Calculated properties

With r²SCAN, we obtain for Cu$_6$MgZn$_5$ [Cmmm] a formation energy of -0.10 eV/atom.
With HSE, we obtain for C$_4$CdFe$_3$O$_{12}$ [P1] a theoretical least direct gap of 3.32 eV.